Computed values

HSE12s predicts that B5PAs2Sb2 in Imm2, no. 44 has an electron effective mass of 0.34 m_0.